Q: What does r²SCAN give for a neutral In-site vacancy (V_{In}) (site 3 of 3) in Mg₄AgIn₅ (P4/mmm) (periodic cell with 40 atoms)?
A: The density of states within about 0.4 eV of the Fermi level is 0.372 states/eV per atom.

Q: What does r²SCAN give for a neutral Zn-site vacancy (V_{Zn}) in MnAgZn (P4/nmm) (periodic cell with 24 atoms)?
A: The density of states within about 0.4 eV of the Fermi level is 0.371 states/eV per atom, the spin polarisation near the Fermi level is -13.44 %, the net spin moment of the cell is 27.55 μB and the largest spin moment on one atom is 3.562 μB.

Q: What does MS-PBEl give for Si substituting for Ga in Mg2Ga2Al3 (C2/m) (1 in 8)?
A: The density of states within about 0.4 eV of the Fermi level is 0.293 states/eV per atom.

Task: estimate the r²SCAN result for a neutral B-site vacancy (V_{B}) (site 1 of 2) in InB₄Sb₅ (Cm) (periodic cell with 30 atoms).
Answer: density of states within about 0.4 eV of the Fermi level 0.155 states/eV per atom

Q: What does r²SCAN give for Nb substituting for Zr (next to 12 Al and 4 Zr) in YZr3Al8 (R3m) (1 in 12)?
A: The density of states within about 0.4 eV of the Fermi level is 0.372 states/eV per atom.

Q: What does HSE12s give for La₆Sc₃Pd₂Ir₁₀Sb₉ (P2) (dopants far apart)?
A: The density of states within about 0.4 eV of the Fermi level is 0.444 states/eV per atom.

Q: What does r²SCAN+rVV10 give for a neutral Rh-site vacancy (V_{Rh}) (next to 12 Rh) in WRh₇ (Fm-3m) (periodic cell with 32 atoms)?
A: The density of states within about 0.4 eV of the Fermi level is 1.045 states/eV per atom.

Task: estimate the HISS result for Ca2TaPt3Si4 (P-4m2).
Answer: density of states within about 0.4 eV of the Fermi level 0.290 states/eV per atom

Task: estimate the PBEsol result for RhIr₈ (I4/mmm) (remark: doubtful).
Answer: density of states within about 0.4 eV of the Fermi level 0.966 states/eV per atom

Q: What does r²SCAN give for a Zn-for-Co substitution (Zn_{Co}) (next to 8 Co and 4 Rh) in Rh₄Co₅ (I4/mmm) (1 out of 15)?
A: The density of states within about 0.4 eV of the Fermi level is 0.911 states/eV per atom, the spin polarisation near the Fermi level is -45.33 %, the net spin moment of the cell is 39.08 μB and the largest spin moment on one atom is 2.150 μB.

Q: What does LDA give for NbWTe₄ (P-3m1)?
A: The density of states within about 0.4 eV of the Fermi level is 0.486 states/eV per atom.

Task: estimate the LDA result for a Pt-for-Co substitution (Pt_{Co}) in Co₂HfSi₂ (I4/mmm) (1 out of 10).
Answer: density of states within about 0.4 eV of the Fermi level 0.566 states/eV per atom